Formula & Symmetry & System & Theory & Density of states within about 0.4 eV of the Fermi level [states/eV per atom] \\
\hline
PtIrSi & F-43m & Ge-for-Si substitution (Ge_Si), 1-in-8 replacement & HSE03 & 0.270 \\
CSn3 & Pmmn & - & rSCAN & 0.350 \\
InNb5 & P4/mmm & - & DFT (PBEsol) & 0.827 \\
Zn4CsPAs2 & P4/mmm & - & N12 & 0.092 \\